According to RPBE, the (111) facet of L12 Co<sub>3</sub>Ti has a H adsorption energy (RPBE) of -0.695 eV, a CO adsorption energy (RPBE) of -1.83 eV and a RPBE adsorption energy of H relative to that of CO of 1.13 eV.
According to RPBE, the (0001) facet of hexagonal beryllium (space group P6<sub>3</sub>/mmc) has a H adsorption energy (RPBE) of -0.40 eV, an OH adsorption energy (RPBE) of -0.85 eV and a RPBE adsorption energy of H relative to that of OH of 0.46 eV.
At the RPBE level, the (11-20) surface of MnFeGe (space group P-3m1) (slab: large) shows a H adsorption energy (RPBE) of -0.521 eV.
According to RPBE, the (001) facet of beta-molybdenum digermanide (space group I4/mmm) has a H adsorption energy (RPBE) of 0.03 eV, an OH adsorption energy (RPBE) of -0.03 eV and a RPBE adsorption energy of H relative to that of OH of 0.06 eV.
According to RPBE, the (001) surface of CaRh2Si2 (space group I4/mmm) has a H adsorption energy (RPBE) of -0.40 eV, a CO adsorption energy (RPBE) of -0.73 eV and a RPBE adsorption energy of H relative to that of CO of 0.33 eV.
According to RPBE, the (010) facet of monoclinic tantalum niobium carbide (Ta<sub>2</sub>Nb<sub>3</sub>C<sub>4</sub>) (space group C2/m) (slab: large) has a H adsorption energy (RPBE) of -0.46 eV.
According to RPBE, the (010) facet of monoclinic In<sub>3</sub>AsTe<sub>3</sub> (space group Cm) (remark: relaxed again to a volume 12% larger than its try's) has a H adsorption energy (RPBE) of 0.53 eV.